Simulation summary

cubic Fe5Co3 (110) surface (Im-3m, cubic); BEEF-vdW, on RPBE's structures; ΔE_ads of O* (DFT, BEEF-vdW): -0.72 eV